First-principles data

With HSE, we obtain for interstitial O near the interface of SiO2 on 4H-SiC(11-20) (0.0 Å into the amorphous SiO2 from interface 1, bonded to 3 Si at charge +2, bonded to 2 Si at charge -2) (remark: one site in one model; a metastable level; includes a wider rearrangement of the stack; the defect moves or rebonds away from this site; its depth differs with its charge; this method missed its lab check) a defect level (+1/0) above EV of a-SiO2 of 3.11 eV and an Ec − E(+1/0), amorphous SiO2 of 4.36 eV.